formula & symmetry & system & functional & remark & result \\
\hline
SrPd2Ge2 & I4/mmm & r2SCAN structure & LAK & - & areal ballistic conductance for transport normal to the (001) plane 0.627 ×10¹⁵ S/m²; areal ballistic conductance for transport normal to the (100) plane 0.682 ×10¹⁵ S/m²; areal ballistic conductance for transport normal to the (110) plane 0.654 ×10¹⁵ S/m²; areal ballistic conductance for transport normal to the (101) plane 0.686 ×10¹⁵ S/m²; areal ballistic conductance for transport normal to the (111) plane 0.668 ×10¹⁵ S/m² \\
La1 Ni1 Sn1 & Pnma, #62 & r²SCAN geometry, b < c < a setting & LAK & - & areal ballistic conductance for transport normal to the (111) plane 0.323 ×10¹⁵ S/m² \\
Cr3Si-type Mo3Os & - & r2SCAN-relaxed structure & r2SCAN & - & areal ballistic conductance for transport normal to the (001) plane 0.879 ×10¹⁵ S/m²; areal ballistic conductance for transport normal to the (110) plane 0.923 ×10¹⁵ S/m²; areal ballistic conductance for transport normal to the (111) plane 0.944 ×10¹⁵ S/m² \\
Ge5 La2 Ru3 & Ibam, #72 & DFT-r2SCAN optimised structure, c_0 < a_0 < b_0 & HSE06 & - & areal ballistic conductance for transport normal to the (001) plane 0.112 ×10¹⁵ S/m²; areal ballistic conductance for transport normal to the (100) plane 0.0747 ×10¹⁵ S/m²; areal ballistic conductance for transport normal to the (010) plane 0.0471 ×10¹⁵ S/m²; areal ballistic conductance for transport normal to the (110) plane 0.0678 ×10¹⁵ S/m²; areal ballistic conductance for transport normal to the (101) plane 0.108 ×10¹⁵ S/m²; areal ballistic conductance for transport normal to the (011) plane 0.103 ×10¹⁵ S/m² \\
ZrBi2 & Pnnm & r2SCAN structure, axes c < a < b & r2SCAN & without dispersion, so weakly bound layers or chains may lie too far apart & areal ballistic conductance for transport normal to the (111) plane 0.0915 ×10¹⁵ S/m² \\
Hf1 Pt1 Si1 & Pnma, #62 & r2SCAN-optimized geometry with lattice parameters b < a < c & HSE06 & its Fermi surface is small, so slight doping could change this greatly & areal ballistic conductance for transport normal to the (001) plane 0.0342 ×10¹⁵ S/m²; areal ballistic conductance for transport normal to the (100) plane 0.0344 ×10¹⁵ S/m²; areal ballistic conductance for transport normal to the (010) plane 0.0546 ×10¹⁵ S/m²; areal ballistic conductance for transport normal to the (110) plane 0.0515 ×10¹⁵ S/m²; areal ballistic conductance for transport normal to the (101) plane 0.0349 ×10¹⁵ S/m²; areal ballistic conductance for transport normal to the (011) plane 0.0512 ×10¹⁵ S/m² \\
hexagonal ZrRuAs & - & r2SCAN-relaxed structure & PBEsol & - & areal ballistic conductance for transport normal to the (0001) plane 0.734 ×10¹⁵ S/m²; areal ballistic conductance for transport normal to the (10-10) plane 0.272 ×10¹⁵ S/m²; areal ballistic conductance for transport normal to the (11-20) plane 0.271 ×10¹⁵ S/m²; areal ballistic conductance for transport normal to the (10-11) plane 0.633 ×10¹⁵ S/m² \\
Ge4 Y5 & Cmce, #64 & r²SCAN geometry, b < c < a setting & r2SCAN+SOC & - & areal ballistic conductance for transport normal to the (001) plane 0.259 ×10¹⁵ S/m²; areal ballistic conductance for transport normal to the (100) plane 0.0594 ×10¹⁵ S/m²; areal ballistic conductance for transport normal to the (010) plane 0.252 ×10¹⁵ S/m²; areal ballistic conductance for transport normal to the (110) plane 0.225 ×10¹⁵ S/m²; areal ballistic conductance for transport normal to the (101) plane 0.234 ×10¹⁵ S/m²; areal ballistic conductance for transport normal to the (011) plane 0.265 ×10¹⁵ S/m² \\